When MoCl5 adsorbed on a full inhibitor layer of (dimethylamino)dimethyl(octyl)silane (bound by SiMe2(nOct)(NMe2) → SiC12H28N* + ½ H2; 2.6 per nm²), less one molecule per cell, on Mo(110) (clean surface) (surface cell area 1.54 nm²) is calculated with rev-vdW-DF2//r²SCAN+rVV10 (remark: not checked against measurements; the inhibitors move aside, over an unknown barrier), the molecular ΔE_ads (negative for binding) is -6.35 eV.
When bis(ethylcyclopentadienyl)ruthenium adsorbed on a full inhibitor layer of 1-octanethiol (bound by OctSH → C8H17S* + ½ H2; 5.6 per nm²), less one molecule per cell, on clean TiN(100) (surface cell area 1.78 nm²) is calculated with rev-vdW-DF2//r²SCAN+rVV10 (remark: not checked against measurements; the reference layer relaxed to a lower form), the molecular ΔE_ads (negative for binding) is -0.52 eV.
When dicobalt hexacarbonyl tert-butylacetylene adsorbed on a full inhibitor layer of (dimethylamino)trimethylsilane (bound by SiMe3(NMe2) + H* → SiC3H9* + C2H7N; 2.8 per nm²), less one molecule per cell, on a-SiO2 slab with 4.1 surface OH per nm² (surface cell area 1.45 nm²) is calculated with HSE06-D3(BJ)//r²SCAN+rVV10 (remark: not checked against measurements; one patch of a glass that a learned potential made; the slab has a lower form), the molecular ΔE_ads (negative for binding) is -0.94 eV.
When tricarbonyl(trimethylenemethane)ruthenium adsorbed on Cu(110) (clean surface) (surface cell area 1.08 nm²) is calculated with rev-vdW-DF2//r²SCAN+rVV10 (remark: this method missed its lab check on desorption; the adsorbed molecule has a nearly broken bond), the molecular ΔE_ads (negative for binding) is -2.10 eV.
When HfCl4 adsorbed on a full inhibitor layer of benzotriazole (bound by benzotriazole + OH* → C6H4N3* + H2O; 4.2 per nm²), less one molecule per cell, on a-HfO2 slab with 6.7 surface OH per nm² (surface cell area 1.19 nm²) is calculated with optB88-vdW//r²SCAN+rVV10 (remark: not checked against measurements; it binds more strongly between the inhibitors; one patch of a glass that a learned potential made), the molecular ΔE_ads (negative for binding) is -1.17 eV.
We ran optB88-vdW//r²SCAN+rVV10 on tricarbonyl(2,3-dimethylbutadiene)ruthenium adsorbed on a full inhibitor layer of butanethiol (bound by BuSH → C4H9S* + ½ H2; 5.7 per nm²), less one molecule per cell, on Ru(0001) (clean surface) (surface cell area 1.57 nm²) (remark: not checked against measurements) and found that its molecular ΔE_ads (negative for binding) is -0.81 eV.
When bis(ethylcyclopentadienyl)ruthenium adsorbed on a full inhibitor layer of butanethiol (bound by BuSH → C4H9S* + ½ H2; 5.3 per nm²) on W(110), with half a layer of O in threefold hollows (2×1) (1.70 nm² cell) is calculated with rev-vdW-DF2//r²SCAN+rVV10 (remark: not checked against measurements), the molecular ΔE_ads (negative for binding) is -0.54 eV.
When MoCl5 adsorbed on a full inhibitor layer of butanethiol (bound by BuSH → C4H9S* + ½ H2; 5.4 per nm²) on Pt(111) (clean surface) (surface cell area 1.67 nm²) is calculated with r²SCAN+rVV10 (remark: not checked against measurements; the adsorbed precursor is ionized, so this holds only at about one per cell), the molecular ΔE_ads (negative for binding) is -1.43 eV.
We ran optB88-vdW//r²SCAN+rVV10 on bis(acetylacetonato)dioxomolybdenum adsorbed on a full inhibitor layer of aniline (bound by aniline + OH* → C6H6N* + H2O; 4.5 per nm²) on amorphous Al2O3 with 7.2 OH per nm² (1.11 nm² cell) (remark: not checked against measurements; crowded by its periodic images; one patch of a glass that a learned potential made; the slab has a lower form) and found that its molecular ΔE_ads (negative for binding) is -1.07 eV.
We ran optB88-vdW//r²SCAN+rVV10 on MoCl5 adsorbed on a full inhibitor layer of aniline (bound by aniline + OH* → C6H6N* + H2O; 3.3 per nm²), less one molecule per cell, on hydroxylated h-La2O3(0001) with 10.0 OH nm⁻² (surface cell area 1.20 nm²) (remark: not checked against measurements; the adsorbed precursor is ionized, so this holds only at about one per cell; the slab has a lower form; the surface has many forms, and lower ones may exist) and found that its molecular ΔE_ads (negative for binding) is -1.43 eV.
When (benzene)(1,3-cyclohexadiene)ruthenium adsorbed on hydroxylated (-111) surface of monoclinic ZrO2, with 4.5 bridging OH groups per nm² (surface cell area 1.33 nm²) is calculated with HSE06-D3(BJ)//r²SCAN+rVV10 (remark: not checked against measurements), the molecular ΔE_ads (negative for binding) is -1.20 eV.
When H2 adsorbed on a full inhibitor layer of acetylacetone (enol) (bound by Hacac → C5H7O2* + H*; 2.6 per nm²) on bare C54-TiSi2(001) (1.57 nm² cell) is calculated with rev-vdW-DF2//r²SCAN+rVV10 (remark: r2SCAN+rVV10 missed its lab check on layers' densities and losses; the slab has a lower form), the molecular ΔE_ads (negative for binding) is -0.07 eV.
When HfCl4 adsorbed on a full inhibitor layer of aniline (bound by aniline → aniline*; 1.3 per nm²) on Ir(111) (clean surface) (surface cell area 1.59 nm²) is calculated with optB88-vdW//r²SCAN+rVV10 (remark: not checked against measurements), the molecular ΔE_ads (negative for binding) is -2.51 eV.
When tricarbonyl(trimethylenemethane)ruthenium adsorbed on a full inhibitor layer of butanethiol (bound by BuSH + NH2* → C4H9S* + NH3; 3.4 per nm²), less one molecule per cell, on (2×1)-reconstructed Si(100) with each dimer capped by one NH2 and one H (NH2 groups all on the same side of the row) (surface cell area 1.18 nm²) is calculated with HSE06-D3(BJ)//r²SCAN+rVV10 (remark: not checked against measurements), the molecular ΔE_ads (negative for binding) is -0.60 eV.
We ran r²SCAN+rVV10 on tetrakis(dimethylamido)hafnium adsorbed on a full inhibitor layer of aniline (bound by aniline → C6H6N* + H*; 3.6 per nm²) on clean (111) face of CoSi2 exposing a Si-Co-Si triple layer (surface cell area 1.10 nm²) (remark: not checked against measurements) and found that its molecular ΔE_ads (negative for binding) is -0.76 eV.
When MoF6 adsorbed on Ge(100)-(2×1), with one H on each dimer atom (1.28 nm² cell) is calculated with rev-vdW-DF2//r²SCAN+rVV10 (remark: not checked against measurements; an electron probably moves on adsorption), the molecular ΔE_ads (negative for binding) is -0.64 eV.
When H2O adsorbed on a full inhibitor layer of 3-hexyne (bound by hexyne → C6H9* + ½ H2; 3.4 per nm²) on Co(0001) (clean surface) (surface cell area 1.47 nm²) is calculated with optB88-vdW//r²SCAN+rVV10 (remark: r2SCAN+rVV10 missed its lab check on layers' densities and losses), the molecular ΔE_ads (negative for binding) is -0.24 eV.
When HfCl4 adsorbed on a full inhibitor layer of 3-hexyne (bound by hexyne → C6H9* + ½ H2; 3.2 per nm²) on bare cubic TaN(100), distorted (1.54 nm² cell) is calculated with r²SCAN+rVV10 (remark: not checked against measurements; the ideal slab's distortion is peculiar to this cell), the molecular ΔE_ads (negative for binding) is -0.50 eV.
We ran rev-vdW-DF2//r²SCAN+rVV10 on bis(ethylcyclopentadienyl)ruthenium adsorbed on a full inhibitor layer of butanethiol (bound by BuSH → C4H9S* + H*; 2.5 per nm²) on clean TiC(100) (surface cell area 1.21 nm²) (remark: not checked against measurements) and found that its molecular ΔE_ads (negative for binding) is -0.93 eV.
When bis(N,N'-diisopropylacetamidinato)cobalt adsorbed on a-Si3N4 slab terminated by NH2 (4.3 nm⁻²) and NH (4.3 nm⁻²) (surface cell area 2.33 nm²) is calculated with HSE06-D3(BJ)//r²SCAN+rVV10 (remark: not checked against measurements; one patch of a glass that a learned potential made; the slab has a lower form), the molecular ΔE_ads (negative for binding) is -1.39 eV.
When H2 adsorbed on amorphous TiO2 with 4.1 OH per nm², carrying the product of O-H* + Ru(dmpd)2 → O-Ru(dmpd)* + Hdmpd (1.46 nm² cell) is calculated with optB88-vdW//r²SCAN+rVV10 (remark: not checked against measurements; one patch of a glass that a learned potential made; the precursor's own reaction is doubtful), the molecular ΔE_ads (negative for binding) is -0.38 eV.
We ran rev-vdW-DF2//r²SCAN+rVV10 on H2O adsorbed on a full inhibitor layer of bis(dimethylamino)dimethylsilane (bound by SiMe2(NMe2)2 + H* → SiC4H12N* + C2H7N; 2.0 per nm²) on amorphous MoO3 slab with a surface OH density of 4.1 per nm², modeling the native oxide on molybdenum (surface cell area 1.46 nm²) (remark: r2SCAN+rVV10 missed its lab check on layers' densities and losses; one patch of a glass that a learned potential made) and found that its molecular ΔE_ads (negative for binding) is -0.74 eV.
When MoCl5 adsorbed on bare β-Mo2N(001) (surface cell area 1.44 nm²) is calculated with optB88-vdW//r²SCAN+rVV10 (remark: not checked against measurements; its electronic state is in doubt; r2SCAN+rVV10's magnetism here may be an artefact; the slab has a lower form), the molecular ΔE_ads (negative for binding) is -6.42 eV.
When MoO2Cl2 adsorbed on a full inhibitor layer of acetylacetone (enol) (bound by Hacac + OH* → C5H7O2* + H2O; 3.1 per nm²), less one molecule per cell, on amorphous Ta2O5 with 4.7 OH per nm² (1.27 nm² cell) is calculated with ωB97M-V//r²SCAN+rVV10 (remark: not checked against measurements; one patch of a glass that a learned potential made; the slab has a lower form), the molecular ΔE_ads (negative for binding) is -1.57 eV.